PBE0-D3(BJ) predicts that gaseous LaCl2(NCO) has a R(La-Cl), central atom-ligand of 2.579 angstrom, a R(La-N), central atom-ligand of 2.258 angstrom, an intrinsic atomic orbital charge on the central La of 1.27 e and a net atomic charge of the central lanthanum atom by Bader partitioning of 2.15 e.
PBE0-D3(BJ) predicts that gaseous LaCl3(NMe3) has a R(La-Cl), central atom-ligand of 2.616 angstrom, a R(La-N), central atom-ligand of 2.572 angstrom, an intrinsic atomic orbital charge on the central La of 1.12 e and a net atomic charge of the central lanthanum atom by Bader partitioning of 2.10 e.
PBE0-D3(BJ) gives gaseous LaCl2(NEt2) a R(La-Cl), central atom-ligand of 2.620 angstrom, a R(La-N), central atom-ligand of 2.201 angstrom, an intrinsic atomic orbital charge on the central La of 1.14 e and a net atomic charge of the central lanthanum atom by Bader partitioning of 2.05 e.
ωB97X-D3(BJ) predicts that gaseous LaCl3(NHMe2) (name: trichloro(dimethylamine)lanthanum) has a La–Cl distance (center to ligand) of 2.631 angstrom, an internuclear separation R(La–N) of 2.567 angstrom, a θ(Cl–La–Cl) of 120 degrees, a smallest angle between La–Cl and La–N bonds at the same La atom of 92 degrees and a largest Cl–La–N bond angle of 93 degrees.